Calculated properties

## CsPb2PdBr8 (P-1)
r2SCAN+rVV10 results
formation energy: -1.0 eV per atom

## K2AcNpSe4 (P2/m)
DFT-HSE06 results
calculated band gap: 2.1 eV

## LaCuFeO4(O2) (P1)
r2SCAN+U results
mean electron effective mass: 25.00 electron masses

## SrCa2LaIn4 (R-3m)
DFT-r2SCAN results
resistivity times mean free path along worst axis: 17.6 ×10⁻¹⁶ Ω m²

## NaLiNbBr6 (P-31c)
r2SCAN+rVV10 results
hole mass (in the ab plane): 2.7 m_e
hole mass (along c): 2.5 m_e

## SrEr2O4 (Pnma)
DFT-r2SCAN results
electron mass (along b): 0.50 m_e
electron mass (along c): 0.81 m_e
electron mass (along a): 1.2 m_e

## Rb2NaMgF6 (Fm-3m)
DFT-r2SCAN results
states at the Fermi level per eV per atom of its element (F 2p): 1.61

## AgHgNiF6 (C2/c)
r2SCAN+U results
volume: 14 Å³ per atom

## Tl2MgGeCl6 (R-3)
r2SCAN+rVV10 results
formation energy: -1.4 eV per atom

## Rb3NpO4(OH)2·3H2O (C2/c)
DFT-r2SCAN results
formation energy: -1.7 eV per atom

## NaAg2UCl8 (P-1)
DFT-HSE06 results
calculated least direct gap: 1.91 eV

## Li7Sr2CuN4 (Imm2)
DFT-r2SCAN results
electrons per atom (filled shells, Cu 3d): 9.6
band centre from the valence band top (filled shells, Cu 3d): -2.84 eV
electrons per atom (filled shells, N 2p): 4.8
band centre from the valence band top (filled shells, N 2p): -1.63 eV